Simulation summary

optB88-vdW//r2SCAN+rVV10 run on clean (110) facet of W, (cyclopentadienyl)tris(dimethylamido)hafnium adsorbed on a full inhibitor layer of pyridine (bound by pyridine → C5H4N* + ½ H2; 4.7 per nm²), less one molecule per cell,, 1.48 nm² cell (remark: not checked against measurements) finished: molecular adsorption energy (negative if bound) = -1.14 eV
r2SCAN on r2SCAN+rVV10 geometries run on pristine (110) facet of rutile-type SnO2, surface Sn atom (bonded to 5 O; 1.6 Å below the surface's top heavy atom; one of 6 alike) (remark: less sure, as electrons probably drifted into a level that the hole pulls down) finished: Bader charge of Sn (with the core hole, counting its charge) = 2.73 e
r2SCAN+rVV10 run on RuCp2/Ni(111) (clean surface), coverage 1.20 per nm², intact (remark: this method missed its lab check; at best metastable, as a reacted form is lower in r2SCAN+rVV10) finished: adsorption energy (negative if bound) = -0.90 eV
r2SCAN+rVV10 run on Cl-covered Si(001)-2×1, reaction SiH4(g) + Cl* → H* + SiH3Cl(g) (exchange with a surface group; the two bonds swap partners) at a surface Si atom, 2.36 nm² cell (remark: not checked against measurements) finished: activation barrier (from the adsorbed state) = 1.57 eV, transition-state energy (relative to the separated reactants) = 1.44 eV, reverse barrier (from the adsorbed products) = 1.37 eV
transition-state theory on HSE06-D3(BJ)//r2SCAN+rVV10 run on amorphous Si3N4 film surface with NH2 and NH site densities of 4.3 and 4.3 nm⁻², respectively, reaction N-H* + SiH3(NSi2H6) → N-SiH2(NSi2H6)* + H2, 1.16 nm² cell, gas at 10 Pa (remark: not checked against measurements; its edge-sharing tetrahedra may be unusually reactive; one patch of a glass that a learned potential made; the slab has a lower form; with estimated vibrations) finished: Arrhenius activation energy of desorption of the gaseous product (250 °C) = 0.02 eV, log10 of the rate constant of desorption of the gaseous product in s⁻¹ (250 °C) = 12.5
PBEsol on HSE06 geometries run on SiO2 on Si(110) (model 2), Si dangling bond (backed by three Si, a centre of the Pb family) (charge 0; spin moment 1 μB; 2.2 Å into the Si from the interface; nearest its centre are Si at 0.0 Å, Si at 2.3 Å and Si at 2.3 Å) in a stack (remark: atoms' shifts narrowly missed their lab check; one small model of the interface) finished: initial-state Si 2p binding-energy shift caused by the defect (one atom 0.0 Å from the defect's centre) = 0.11 eV, initial-state Si 2p binding-energy shift caused by the defect (mean over 3 atoms 2.3 Å from the defect's centre) = 0.03 eV, initial-state Si 2p binding-energy shift caused by the defect (one atom 3.3 Å from the defect's centre) = -0.02 eV, initial-state O 1s binding-energy shift caused by the defect (one atom 3.3 Å from the defect's centre) = -0.02 eV, initial-state Si 2p binding-energy shift caused by the defect (one atom 3.6 Å from the defect's centre, the lower in value of 2 sorts there) = -0.01 eV, initial-state Si 2p binding-energy shift caused by the defect (one atom 3.6 Å from the defect's centre, the higher in value of 2 sorts there) = 0.05 eV
B2GP-PLYP-D3(BJ)//ωB97X-D3(BJ) run on the gas-phase ion-pair formation e⁻ + RuI(CO)4 → Ru(CO)4⁺ + I⁻ + e⁻ (remark: not checked against measurements) finished: thermochemical threshold energy at 0 K = 6.71 eV
PBE0-D3(BJ)//ωB97X-D3(BJ) run on the gas-phase dissociative electron attachment e⁻ + MgCl(NH2) → Mg(NH2) + Cl⁻ (remark: not checked against measurements) finished: thermochemical threshold energy at 0 K = 1.20 eV
r2SCAN run on gold at the Σ9 (221)[1-10] symmetric tilt grain boundary in fcc copper, substituting on the most compressed Cu site, one solute atom per 0.77 nm² (remark: this method missed its lab check) finished: segregation energy from a substitutional site in bulk Cu (negative if bound) = 0.06 eV
r2SCAN+rVV10 run on polar orthorhombic (Pca21) ZrO2 with Ti on 6.25% of the cation sites, (001) film at +3% biaxial strain, one quasi-random Zr30Ti2O64 cell, single domain, axis 1 the long one and 3 along the polarization as counted from fluorite (remark: not checked against measurements) finished: piezoelectric constant d33,f of a clamped film (along its normal) = -11.01 pm/V
PBEsol run on Si-site As at the symmetric tilt grain boundary with (103) boundary plane and [010] tilt axis in C11b WSi2, one solute atom per 1.00 nm² (remark: not checked against measurements) finished: segregation energy from a substitutional site in bulk WSi2 (negative if bound) (most stable site) = -0.31 eV
r2SCAN run on α-Al2O3 in R-3c, no. 167, pair made of germanium replacing aluminum and carbon replacing aluminum, charge +2, C3 symmetry, atom: the defect's C, with 3 O as neighbours finished: single-atom (Einstein) wavenumber (stiffest axis, with all other atoms held) = 1232 cm-1, single-atom (Einstein) wavenumber (middle axis, with all other atoms held) = 1229 cm-1, single-atom (Einstein) wavenumber (softest axis, with all other atoms held) = 731 cm-1
LDA run on Al-doped rutile TiO2 with 2 Al replacing Ti and 1 O vacancy per 8 formula units, lowest arrangement found, (001) film clamped to the lattice of RuO2, space group Cm, the ideal rutile cell's axes a ≤ b, single domain at 0 K and fixed strain (remark: the same calculation in r2SCAN+rVV10 missed its lab check; undoped rutile TiO2 comes out much too soft) finished: permittivity between fields of ±1 MV/cm (normal to the film) = 62.7, polarization induced by 1 MV/cm (normal to the film, in the stiffer sense) = 5.27 μC/cm², energy density stored at 1 MV/cm (normal to the film, in the stiffer sense) = 2.57 J/cm³
HSE06 ΔSCF on r2SCAN+rVV10 geometries run on surface-hydroxylated m-HfO2(-111) (2.3 OH_t and 2.3 OH_br per nm²), surface O atom (bonded to H and 2 Hf, and to Si of the adsorbate; 0.2 Å below the adsorbate-free surface's top heavy atom) beside intact adsorbed trisilylamine, coverage 0.76 per nm² (remark: its lab check passed, but had no case like this) finished: core-level O 1s binding energy (from the vacuum level of the adsorbate-free surface, calibrated to one measured line) = 537.31 eV, core-level O 1s binding-energy shift (relative to the substrate's own line) = 2.12 eV
binary-encounter-Bethe (BEB) theory on Hartree-Fock orbitals with an ωB97M-V threshold run on gaseous HfCl(NMe2), name: chloro(dimethylamido)hafnium (remark: not checked against measurements; Hartree-Fock's electronic state may differ from DFT's; the spin-orbit correction may lower a closed shell slightly too much) finished: total electron-impact ionization cross section at 8 eV = 0.495 Å², total electron-impact ionization cross section at 10 eV = 1.39 Å², total electron-impact ionization cross section at 12 eV = 2.33 Å², total electron-impact ionization cross section at 15 eV = 4.16 Å², total electron-impact ionization cross section at 20 eV = 7.54 Å², total electron-impact ionization cross section at 30 eV = 12.0 Å²
r2SCAN+rVV10 run on O-site vacancy defect within a 180° ferroelectric domain wall lying in the (21-30) plane of wurtzite ZnO, an IDB* with a kink every 2½ cells, whose step moves those kinks, charge +2, one defect per 89 Å² of wall (remark: not checked against measurements) finished: barrier for the same area of wall without the defect = 0.491 eV